First-principles data

crystal  case  theory  complexity factor (n-type, 10²⁰ carriers/cm³, 300 K)  n-type power factor anisotropy at 300 K (best-axis peak over worst-axis value at the same doping)  p-type Fermi surface complexity factor N_v*K* at 10²⁰ cm⁻³ and 300 K  p-type power factor anisotropy at 300 K (best-axis peak over worst-axis value at the same doping)
half-Heusler zirconium nickel tin  temperature: 300, doping: 20  r²SCAN  4.6  1.0  4.9  1.0